DFT results

crystal & theory & remark & thermochemical threshold energy at 0 K [eV] \\
\hline
Sn(OH)$_{3}$⁺ + Cl + 2e⁻ channel in electron ionization of gaseous SnCl(OH)$_{3}$ & B2GP-PLYP-D3(BJ)//ωB97X-D3(BJ) & not checked against measurements & 11.73 \\